## Na2PtI6 (space group R-3), -3% uniaxial strain along [11-20]
r2SCAN+D3(BJ) results
remark: without LO-TO splitting
maximum zone-center phonon frequency (no LO-TO splitting): 179 cm⁻¹